First-principles data

SiH4(ads) on Mo(110) by rev-vdW-DF2 (remark: some starts fell apart, so it may be short-lived) → zero-point energy change on adsorption -0.03 eV, net Bader charge on the adsorbate -0.67 e, work function change on adsorption (one adsorbate per 1.12 nm²) -0.12 eV, highest harmonic wavenumber of the adsorbate 2156 cm-1
CH3CH2I(ads) on Ru(0001) by rev-vdW-DF2 → zero-point energy change on adsorption -0.02 eV, net Bader charge on the adsorbate 0.14 e, work function change on adsorption (one adsorbate per 1.02 nm²) -1.08 eV, highest harmonic wavenumber of the adsorbate 3035 cm-1